Calculated properties

[r²SCAN+rVV10//rev-vdW-DF2] the reaction MoCl2* → MoCl* + Cl* on Mo(110) (remark: the same calculation in rev-vdW-DF2 missed its lab check): Ea from the adsorbed reactant = 0.35 eV
[rev-vdW-DF2] Ta(C2H5)Cl4_ads → Ta(C2H4)Cl4_ads + H_ads on aluminum-terminated Al3Ta(110) (remark: this method missed its lab check; the barrier may be too low, as DFT didn't follow the whole path): Ea from the adsorbed reactant = 0.61 eV
[rev-vdW-DF2] the reaction SiI2OH* → SiI2* + OH* on Ru/Si-terminated CsCl-type RuSi(110) (remark: this method missed its lab check): Ea from the adsorbed reactant = 1.24 eV
[r²SCAN+rVV10//rev-vdW-DF2] loss of one I atom from adsorbed CoI2 to the Al/Co-terminated CoAl(110) surface, leaving CoI* and I* (remark: the same calculation in rev-vdW-DF2 missed its lab check; the energy of spin polarization is rev-vdW-DF2's; may be too high, as its change with spin is borrowed; the slab's lower magnetic state isn't used): Ea from the adsorbed reactant = 0.47 eV
[RPBE//rev-vdW-DF2] elementary step Mo(OH)Cl4* + * → MoOCl4* + H* on tetragonal MoSi2(112) with Si termination: Ea from the adsorbed reactant = 1.08 eV
[optB88-vdW//rev-vdW-DF2] loss of one O atom from adsorbed HCHO to the Co/Si-terminated CoSi(100) surface, leaving CH2* and O* (remark: the same calculation in rev-vdW-DF2 missed its lab check): Ea from the adsorbed reactant = 0.61 eV, Ea,app (from the gas-phase reactant) = -0.84 eV
[r²SCAN+rVV10//rev-vdW-DF2] the reaction Al(C2H5)2(MeCp)* → Al(C2H5)(MeCp)* + C2H5* on Al/Sc-terminated Al3Sc(111) (remark: the same calculation in rev-vdW-DF2 missed its lab check): Ea from the adsorbed reactant = 0.48 eV, Ea,app (from the gas-phase reactant) = -1.18 eV
[rev-vdW-DF2] reaction N2* → 2 N* on Si-terminated C49-TiSi2(021) (axes a < c < b) (remark: this method missed its lab check): Ea from the adsorbed reactant = 0.12 eV, Ea,app (from the gas-phase reactant) = -0.29 eV
[r²SCAN+rVV10//rev-vdW-DF2] dissociation of adsorbed SiCl2(CH3)2 into adsorbed SiCl(CH3)2 and Cl on Cu(111) (remark: the same calculation in rev-vdW-DF2 missed its lab check): Ea from the adsorbed reactant = 0.85 eV, Ea,app (from the gas-phase reactant) = 0.30 eV
[r²SCAN+rVV10//rev-vdW-DF2] dissociation of adsorbed IrF6 into adsorbed IrF5 and F on Ir(211) (remark: the same calculation in rev-vdW-DF2 missed its lab check; the top lies below the separated reactants or products): Ea from the adsorbed reactant = -0.03 eV, Ea,app (from the gas-phase reactant) = -3.50 eV
[RPBE//rev-vdW-DF2] dissociation of adsorbed CH3CH into adsorbed CH3C and H on W(110): Ea from the adsorbed reactant = 0.00 eV
[r²SCAN+rVV10//rev-vdW-DF2] the reaction Zr(MeCp)* → Zr(cyclo[C(CH2)CHCHCHCH])* + H* on Si-terminated ZrSi2(021) (axes c < a < b) (remark: the same calculation in rev-vdW-DF2 missed its lab check; the barrier may be too low, as DFT didn't follow the whole path): Ea from the adsorbed reactant = 1.31 eV
[optB88-vdW//rev-vdW-DF2] SiH3Cl(ads) → SiH3(ads) + Cl(ads) on NiSi(010) (Ni/Si termination, b < a < c) (remark: the same calculation in rev-vdW-DF2 missed its lab check): Ea from the adsorbed reactant = 0.27 eV, Ea,app (from the gas-phase reactant) = -0.57 eV
[r²SCAN+rVV10//rev-vdW-DF2] PH3_ads → PH2_ads + H_ads on silicon-terminated NiSi2(111) (remark: the same calculation in rev-vdW-DF2 missed its lab check): Ea from the adsorbed reactant = 0.34 eV, Ea,app (from the gas-phase reactant) = -0.20 eV
[optB88-vdW//rev-vdW-DF2] dissociation step *RhCl(CO) → *RhCl + *CO on the (211) facet of Rh (remark: the same calculation in rev-vdW-DF2 missed its lab check): Ea from the adsorbed reactant = 0.22 eV
[RPBE//rev-vdW-DF2] O2(a) → 2 O(a) step on a Mo3Si(110) slab with Si termination (remark: it probably has a faster way to split): Ea from the adsorbed reactant = 0.03 eV, Ea,app (from the gas-phase reactant) = -1.80 eV
[r²SCAN+rVV10//rev-vdW-DF2] reaction Ru(tmm)(CO)2* → Ru(tmm)(CO)* + CO* on Ru(10-11), tmm: trimethylenemethane (remark: the same calculation in rev-vdW-DF2 missed its lab check): Ea from the adsorbed reactant = 0.45 eV
[optB88-vdW//rev-vdW-DF2] the reaction AlCl3F* → AlCl2F* + Cl* on Al-terminated Al3Ti(110) (remark: the same calculation in rev-vdW-DF2 missed its lab check): Ea from the adsorbed reactant = 0.00 eV
[r²SCAN+rVV10//rev-vdW-DF2] SiCl2I2_ads → SiCl2I_ads + I_ads on silicon-terminated TaSi2(10-12) (remark: the same calculation in rev-vdW-DF2 missed its lab check): Ea from the adsorbed reactant = 0.22 eV, Ea,app (from the gas-phase reactant) = -0.35 eV
[rev-vdW-DF2] reaction AlH2(Cp)* → AlH2* + (Cp)* on Al/Rh-terminated RhAl(110) (remark: this method missed its lab check): Ea from the adsorbed reactant = 0.35 eV, Ea,app (from the gas-phase reactant) = -2.97 eV
[r²SCAN+rVV10//rev-vdW-DF2] cyclo[CCCH2CHCHCHCHCH2]* + * → cyclo[CCCH2CHCHCHCHCH]* + H* on IrAl(110) (Al/Ir-terminated) (remark: the same calculation in rev-vdW-DF2 missed its lab check): Ea from the adsorbed reactant = 1.73 eV
[r²SCAN+rVV10//rev-vdW-DF2] reaction Al(C2H5)2(acac)* → Al(C2H5)(acac)* + C2H5* on Al-terminated RuAl(100), acac: acetylacetonate (remark: the same calculation in rev-vdW-DF2 missed its lab check): Ea from the adsorbed reactant = 0.50 eV, Ea,app (from the gas-phase reactant) = -2.22 eV
[RPBE//rev-vdW-DF2] loss of one Cl atom from adsorbed Al(CH2CHCH2)Cl to the Al/Ni-terminated NiAl(110) surface, leaving Al(CH2CHCH2)* and Cl*: Ea from the adsorbed reactant = 0.67 eV
[RPBE//rev-vdW-DF2] the reaction SiBr2Cl2* → SiBr2Cl* + Cl* on Si-terminated tetragonal WSi2(112) (remark: a lower path, on which other bonds change too, may exist; the reactant is unbound in this method, so this means little): Ea from the adsorbed reactant = 0.82 eV